Formula  Space group  System  Theory  Remark  Result
AgSnN  P6$_3$mc, #186  -  SCAN  -  density of states N(E) averaged over approximately E$_F$ ± 0.2 eV 0.030 states/eV per atom
In2Ga2AlP5  R3m  -2.4% biaxial strain in the (0001) plane  DFT-r2SCAN  -  volume per atom 21.6 Å3/atom
ordered Zr$_{0.25}$Ti$_{0.75}$Si$_2$  C222, #21  +0.5% biaxial strain in the (001) plane  PET-OMAD-S (machine-learned potential)  -  strain energy E$_s$ 0.761 meV atom⁻¹; mean in-plane stress σ$_∥$ (positive = tensile) 1.661 GPa
InBSb$_2$  R3, #146  -  DFT (LDA)  -  volume per atom 24.1 Å3/atom
Tl2Na2OBr2  I4/mmm  -  MACE-MPA-0 (machine-learned potential)  doubtful: it includes the strain energy of another functional's geometry  ΔH$_f$ -1.08 eV/atom
HfSeTe  -  free-standing 2D crystal, +2.4% biaxial strain in its plane  DFT-PBE  -  ionisation energy 4.90 eV
Mn$_6$O  P$\bar{3}$1m, #162  -  DFT-PBEsol  -  volume per atom 9.8 Å3/atom
ordered WSe$_{0.25}$S$_{1.75}$  Cm, #8  -0.8% biaxial strain in the (100) plane  PBE+D3(BJ)  -  unit cell dimension a 25.13 Å; cell parameter along the b axis 3.144 Å; unit cell dimension c 5.442 Å; ρ 8.218 g cm⁻³; average nearest-neighbour interatomic distance 2.412 Å; shortest W–X distance (X in the first shell) 2.396 Å